Computed values

We ran r2SCAN meta-GGA on VCrGa2 (space group Fm-3m, #225) and found that its magnetic moment per atom is 0.14 μB/atom.
We ran revTPSS on TcPdAs6 (space group Pn-3, #201) and found that its theoretical density is 6.90 g/cm³ and its D(E_F) is 0.69 per eV per atom.
When Ca4ZnSi7 (space group C2, #5) is calculated with r2SCAN meta-GGA, the mean atomic volume is 20.4 Å³/atom.
When NaLu6Bi2MgTe6 (space group P3m1) is calculated with r2SCAN meta-GGA, the ΔH_f is -1.21 eV per atom.